First-principles data

## tetragonal Al2Cu (space group I4/mcm), N interstitial, in 1 bar NH3 + 1 bar H2, provided no compound precipitates
r2SCAN results
remark: not checked against measurements; beyond the dilute limit, so only a formal value
log10 of the solubility in N atoms per host atom (100 °C): 11.4
log10 of the solubility in N atoms per host atom (400 °C): 6.6
log10 of the solubility in N atoms per host atom (800 °C): 4.6

## Ru2Al3 (space group I4/mmm), interstitial N, under 1 bar of N2, if no compound forms
r2SCAN results
remark: not checked against measurements
log10 of the solubility in N atoms per host atom (100 °C): -10.3
log10 of the solubility in N atoms per host atom (400 °C): -7.9
log10 of the solubility in N atoms per host atom (800 °C): -6.8

## cubic TaC (space group Fm-3m), N interstitial, in equilibrium with N2 at 1 bar, compound phases excluded
RPBE on rescaled r2SCAN geometries results
remark: not checked against measurements
log10 of the solubility in N atoms per host atom (100 °C): -62.4
log10 of the solubility in N atoms per host atom (400 °C): -36.5
log10 of the solubility in N atoms per host atom (800 °C): -24.4

## cubic Pt (space group Fm-3m), N bound to a monovacancy, vacancies in thermal equilibrium, NH3 and H2 partial pressures of 1 bar each, neglecting compound formation
PBEsol on rescaled r2SCAN geometries results
remark: not checked against measurements; run without spin, though r2SCAN would give the crystal moments; a site further from the vacancy may bind it more
log10 of the solubility in N atoms per host atom (100 °C): -46.7
log10 of the solubility in N atoms per host atom (400 °C): -24.8
log10 of the solubility in N atoms per host atom (800 °C): -14.5

## Ti (space group P63/mmc), N trapped at a vacancy, vacancies in equilibrium, under 1 bar each of NH3 and H2, if no compound forms
r2SCAN+rVV10 on rescaled r2SCAN geometries results
remark: not checked against measurements; a site further from the vacancy may bind it more; beyond the dilute limit, so only a formal value
log10 of the solubility in N atoms per host atom (100 °C): 17.5
log10 of the solubility in N atoms per host atom (400 °C): 10.6
log10 of the solubility in N atoms per host atom (800 °C): 7.6

## cubic Mo (space group Im-3m), N bound to a monovacancy, vacancies in thermal equilibrium, NH3 and H2 partial pressures of 1 bar each, neglecting compound formation
RPBE on rescaled r2SCAN geometries results
remark: not checked against measurements
log10 of the solubility in N atoms per host atom (100 °C): -30.2
log10 of the solubility in N atoms per host atom (400 °C): -15.8
log10 of the solubility in N atoms per host atom (800 °C): -9.0

## Al (space group Fm-3m), interstitial N, under 1 bar of N2, if no compound forms
r2SCAN+rVV10 on rescaled r2SCAN geometries results
remark: the same calculation in r2SCAN missed its lab check on heats of solution; beyond the dilute limit, so only a formal value
log10 of the solubility in N atoms per host atom (100 °C): 8.0
log10 of the solubility in N atoms per host atom (400 °C): 2.5
log10 of the solubility in N atoms per host atom (800 °C): 0.0

## cubic ScAl3 (space group Pm-3m), N interstitial, in equilibrium with N2 at 1 bar, compound phases excluded
r2SCAN+rVV10 on rescaled r2SCAN geometries results
remark: not checked against measurements; beyond the dilute limit, so only a formal value
log10 of the solubility in N atoms per host atom (100 °C): 6.0
log10 of the solubility in N atoms per host atom (400 °C): 1.3
log10 of the solubility in N atoms per host atom (800 °C): -0.8

## hexagonal Ru (space group P63/mmc), N interstitial, in 1 bar NH3 + 1 bar H2, provided no compound precipitates
r2SCAN results
remark: this method missed its lab check on heats of solution
log10 of the solubility in N atoms per host atom (100 °C): -32.4
log10 of the solubility in N atoms per host atom (400 °C): -17.4
log10 of the solubility in N atoms per host atom (800 °C): -10.2

## cubic Fe (space group Im-3m), N bound to a monovacancy, FM, equilibrium vacancies, p(NH3) = p(H2) = 1 bar, compound formation neglected
RPBE results
remark: not checked against measurements
log10 of the solubility in N atoms per host atom (100 °C): -26.6
log10 of the solubility in N atoms per host atom (400 °C): -13.8
log10 of the solubility in N atoms per host atom (800 °C): -7.7

## Co (space group P63/mmc), N trapped at a vacancy, ferromagnetic, vacancies in equilibrium, under 1 bar each of NH3 and H2, if no compound forms
PBEsol on rescaled RPBE geometries results
remark: not checked against measurements
log10 of the solubility in N atoms per host atom (100 °C): -33.4
log10 of the solubility in N atoms per host atom (400 °C): -17.6
log10 of the solubility in N atoms per host atom (800 °C): -10.1